| Compound | Space group | System | Functional | Result |
|---|---|---|---|---|
| InSc$_2$Y$_3$N$_6$ | C2/m, no. 12 | - | DFT-HSE06 | transverse acoustic velocity v$_T$ in polycrystalline form 4.607 km s⁻¹; θ$_D$^el 642.7 K |
| MoW$_2$Ta$_3$ | P3m1, no. 156 | - | DFT-r2SCAN | average DOS within approximately ±0.2 eV of the Fermi level 0.768 states/eV per atom; unscreened plasma energy averaged over polarisation directions 7.205 eV; free-carrier plasma energy in the ab plane 7.349 eV; Drude plasma frequency for light polarized along c 6.908 eV; directionally averaged resistivity–mean free path product 7.057 10⁻¹⁶ Ω m²; ρ$_{0λ}$ within the basal plane 6.754 10⁻¹⁶ Ω m² |
| MgTe | P4$_2$/mnm, no. 136 | at 1 gigapascals | DFT-PBEsol | average electronic part of the relative permittivity 5.380; polarization-averaged long-wavelength refractive index 2.320; birefringence Δn (n$_e$ − n$_o$) 0.001 |
| Pb$_2$VBr$_6$ | C2/m, no. 12 | - | PBEsol+SOC | net magnetic moment μ 0.33 Bohr magnetons per atom |